First-principles data

## amorphous Al2O3 on amorphous SiO2, added O atom (bonded to 2 Si at 1.66 to 1.98 Å and 1 Al at 1.91 Å; 0.4 Å into the amorphous SiO2 from the interface) at interstitial O (charge -2; 0.4 Å into the amorphous SiO2 from the interface) in a stack
PBEsol ΔSCF on HSE06 geometries results
remark: atoms' shifts narrowly missed their lab check; one small model of the interface; includes a wider rearrangement of the stack; atoms move off their sites; a lower structure may be missing; includes this model's interface dipole
screening contribution to the O 1s binding-energy shift with respect to the average inside the a-Al2O3 without the defect: 0.06 eV